Computed values

crystal, symmetry, case, functional, result
Mg3STe2, "P3m1, #156", "Te-site Bi (Bi_Te) (site 1 of 2), on 1 of 8 sublattice sites", PBE0, computed gap between filled and empty levels 0.000 eV
Hf4CN3, Pm-3m, "neutral C-on-N antisite, 32-atom cell, from the pure elements", PBE, defect formation energy 1.3 eV
BiHfPt, "I4mm, #107", -, PBEsol, density of states within about 0.4 eV of the Fermi level 0.483 states/eV per atom
Co2HgTi(110) surface, "Fm-3m, #225", slab thickness = 8.6 Å, RPBE, work function 3.6 eV